| Formula | Symmetry | Theory | Optical anisotropy Δn (n$_{e}$ − n$_{o}$) |
|---|---|---|---|
| HfAuGa | F$\bar{4}$3m, cubic | HLE16 | 0.000 |